Simulation summary

Q: What does r2SCAN give for CoNa2O3 (Fddd)?
A: The volume is 9.9 Å³ per atom.

Task: estimate the PBE result for Al2CuLi (Fm-3m).
Answer: volume 13.8 Å³ per atom

Q: What does r2SCAN+rVV10 give for INbO2 (Pnma)?
A: The volume is 19.3 Å³ per atom.

Q: What does r2SCAN+rVV10 give for Mg2S4Sn (I-4)?
A: The volume is 24.2 Å³ per atom.